Within DD-RSH-CAM, Sc₂SiGeS₆ [R3] (on the lattice of Sc2SiGeSe6) is found to have a calculated Eg^dir of 2.752 eV.